Crystal & System & Theory & Remark & Copper-63 quadrupolar coupling constant [MHz] \\
\hline
sapphire (Al2O3) & copper interstitial complexed with nitrogen substituting for oxygen (Cu_i–N_O), charge +2, spin 1, about C1 symmetry, nucleus: Cu with 5 O at 1.93 to 2.01 Å, 1 N at 1.94 Å and 2 Al at 2.26 to 2.28 Å, part of the defect and with the most spin & PBEsol on HSE06 geometries & not checked against measurements & 39.4 \\